Simulation summary

Q: What does r2SCAN + SOC give for holes in Hg₄Te₃S (space group P4̄m2, #115) (remark: The undoped crystal's own electrons and holes change the coefficient by 10 μV/K or more up to 10¹⁹ per cm³ at 300 K, up to 10²⁰ at 600 K and up to 10²⁰ at 900 K, and the second set's often at heavier doping and lower temperature too. Those values, of which some even have their sign reversed, hang on the gap, and on giving electrons and holes the same relaxation time. r2SCAN usually makes a gap too narrow. HSE06 gives these bands a gap of 0.02 eV)?
A: The highest power factor over relaxation time (300 K) is 4.0 ×10¹⁰ W/(m K² s), the highest power factor over relaxation time (600 K) is 10 ×10¹⁰ W/(m K² s) and the highest power factor over relaxation time (900 K) is 22 ×10¹⁰ W/(m K² s).

Task: estimate the r2SCAN+U result for CoBa₂SbO₆ (space group I4/mmm, #139) (evaluated at temperature T = 600 K).
Answer: median free path (heat carriers) 9.5 nm, median speed (heat carriers) 3.2 km/s and median lifetime (heat carriers) 3.0 ps